First-principles data

Q: What does r2SCAN+U give for cubic Ba2ZnWO6 (Fm-3m, no. 225)?
A: The bulk elastic modulus is 142 GPa.